{"compound": "Al6P2AsSb3", "space_group": "P3m1", "system": "+3% biaxial strain in the (11-20) plane, other dimensions held", "method": "DFT-r2SCAN", "mean distance to the nearest neighbour [Å]": 2.535, "shortest distance from As to its first shell of neighbours [Å]": 2.534, "longest distance from As to its first shell of neighbours [Å]": 2.572}
{"compound": "CrSnO₂", "space_group": "P6₃/mmc, #194", "system": "under biaxial strain of +1.5% in the (112̄0) plane, other dimensions fixed", "method": "DFT-r2SCAN", "mean distance to the nearest neighbour [Å]": 2.106, "shortest distance from Cr to its first shell of neighbours [Å]": 2.030, "longest distance from Cr to its first shell of neighbours [Å]": 2.042}
{"compound": "Cs4SeS5", "space_group": "Cm", "system": "on the lattice of Fr4SeS5", "method": "DFT-r2SCAN", "mean distance to the nearest neighbour [Å]": 2.708, "mean distance from the Cs site to its first shell of neighbours [Å]": 3.894}
{"compound": "TaAlSeCl4", "space_group": "C2", "system": "on the lattice of TaGaSeCl4", "method": "DFT-r2SCAN", "mean distance to the nearest neighbour [Å]": 2.379, "mean distance from the Al site to its 10 nearest neighbours [Å]": 3.374}